Computed values

monoclinic Na2BaCuV2O8 [No. 15] by r2SCAN shifted to the HSE06 gap => refractive index at 589 nm (along b) 1.94, refractive index at 589 nm (at 30° from a) 1.95, refractive index at 589 nm (at 33° from c) 1.96
orthorhombic NdRhGe2 [No. 63] by DFT (r2SCAN) => unscreened plasma energy of free electrons 4.96 eV, least unscreened plasma energy over polarisations 2.94 eV, lowest plasmon 15.78 eV, plasmonic quality −ε1/ε2 at 633 nm 0.09, sunlight absorbed by an opaque piece 45 %, daylight through a 10 nm film 35 %
monoclinic PaRuGa2 [No. 11] by DFT (r2SCAN) => formation energy -0.57 eV per atom
orthorhombic Ag3Au3Ga2 [No. 63] by DFT (r2SCAN) => field gradient Vzz (Ga) 4.79 ×10²¹ V/m², field gradient's asymmetry (Ga) 0.46, quadrupole coupling size (Ga) 19.8 MHz, highest NQR line (Ga) 10.2 MHz
LaRhAl11 [C2/m] by DFT (r2SCAN) => interband ε2 (3 eV) 16, interband ε2 (5 eV) 6.0
orthorhombic Ag2SnTe2S [No. 36] by r2SCAN+rVV10 => bulk over shear modulus 3.84, longitudinal sound speed 3.27 km/s, transverse sound speed 1.44 km/s, mean sound speed 1.63 km/s, Debye temperature 156 K, minimum lattice thermal conductivity 0.36 W/(m K)
Ca2Bi10O17 [Cm] by r2SCAN+rVV10 => volume 17.2 Å³ per atom
tetragonal ordered UOI0.5Br0.5 [No. 99] by hybrid DFT (HSE06) => calculated least direct gap 2.17 eV
tetragonal SrMg9Zn2 [No. 141] by DFT (r2SCAN) => electrons per atom (filled shells, Zn 3d) 10, band centre from the Fermi level (filled shells, Zn 3d) -7.46 eV
monoclinic Ca8PdSn2 [No. 12] by DFT (r2SCAN) => interband ε2 (3 eV) 7.8, interband ε2 (5 eV) 4.3
monoclinic ordered PtGe0.5Si0.5 [No. 11] by DFT (r2SCAN) => interband ε2 (3 eV) 17, interband ε2 (5 eV) 11
hexagonal LaNi4Cu [No. 187] by r2SCAN with spin–orbit coupling => magnetic anisotropy constant -0.16 MJ/m³, magnetic anisotropy energy -0.021 meV per magnetic atom, spin magnetisation 0.14 T
SmNi2P2 [I4/mmm] by DFT (r2SCAN) => nearest neighbours (Ni–P) 2.27 Å, nearest neighbours (Sm–P) 3.01 Å
monoclinic Sr2Mg(OH)6 [No. 14] by r2SCAN shifted to the HSE06 gap => refractive index at long wavelengths 1.63, electronic permittivity 2.66, refractive index at 589 nm 1.65, birefringence at long wavelengths 0.007, birefringence at 589 nm 0.007, Abbe number 66
monoclinic La8CN3 [No. 12] by r2SCAN+rVV10 => elastic constant (C11) 101 GPa, elastic constant (C12) 33.3 GPa, elastic constant (C13) 18.9 GPa, elastic constant (C22) 93.0 GPa, elastic constant (C23) 20.1 GPa, elastic constant (C33) 71.0 GPa
tetragonal BaIrB [No. 129] by r2SCAN+rVV10 (remark: metallic, and in good metals electrons carry most of the heat) => bulk over shear modulus 1.88, longitudinal sound speed 3.40 km/s, transverse sound speed 1.90 km/s, mean sound speed 2.11 km/s, Debye temperature 216 K, minimum lattice thermal conductivity 0.47 W/(m K)